Simulation summary

r2SCAN+rVV10 run on SrYAuSe3 in C2/m, 197Au Mössbauer spectrum finished: QS(Au) = 1.30 mm/s, Vzz(Au) = 12.2 ×10²¹ V/m², EFG asymmetry parameter η at the Au site = 0.21
r2SCAN with HSE06 band edges run on arsenic pentoxide in P4_12_12, W_As center, site 4a at 0.1 0.1 0, in equilibrium with the phases into which the crystal would decompose (remark: further charges may be stable) finished: defect formation energy ΔHD,q (q = +1, EF = EV) = -1.86 eV, defect formation energy ΔHD,q (q = 0, EF = EV) = 0.99 eV
r2SCAN with HSE06 band edges run on LaSb3O9 in Cmcm, V_La center finished: (2-/3-) level relative to the valence band maximum = 1.53 eV, (2-/3-) level's depth below the conduction band minimum = 1.99 eV
r2SCAN run on AuAgPt in P3m1, 197Au Mössbauer effect finished: QS(Au) = 0.13 mm/s, Vzz(Au) = 1.26 ×10²¹ V/m², EFG asymmetry parameter η at the Au site = 0.00
r2SCAN with spin–orbit coupling run on Ag3FeAs2O8 in C2/m finished: Fe orbital magnetic moment (spin quantization axis along [−0.08 0.01 1]) = 0.017 μB, Fe orbital magnetic moment (spin quantization axis along [1 −0.48 0.20]) = 0.017 μB
HSE06 run on frohbergite (iron ditelluride), H_i center finished: (+/-) level relative to the valence band maximum = 0.65 eV, (+/-) level's depth below the conduction band minimum = 0.44 eV
r2SCAN run on CaFeIrC2 in Cm finished: EFG asymmetry parameter η at the Fe site = 0.65
r2SCAN with spin–orbit coupling run on MnCaO2 in P4/mmm finished: Mn orbital magnetic moment (spin quantization axis along a) = 0.003 μB, mL(Mn) with spins along the c direction = 0.003 μB